DFT results

BeCd2Te3 (space group P3m1), -1.2% biaxial strain in the (0001) plane by DFT-PBEsol -> elastic strain energy 2.055 meV/atom, mean in-plane stress σ∥ (positive = tensile) -0.927 GPa
tetragonal AlAgO2 (space group I-42d, #122) by DFT (r2SCAN) -> calculated min. direct gap 1.391 eV
hexagonal AlGaSe2 (space group P-6m2, #187) by r2SCAN+D3(BJ) -> formation energy per atom -0.75 eV/atom
rhombohedral Cd7S2Se3Te2 (space group R3m, #160) by DFT (r2SCAN) (remark: without LO-TO splitting) -> highest phonon wavenumber at q = 0 (without LO–TO splitting) 283 cm-1